First-principles data

Ti$_2$ZnGa$_3$ (Cmmm) by GGA-PBEsol (remark: without LO-TO splitting) => ω$_{max}$(Γ) 300 cm-1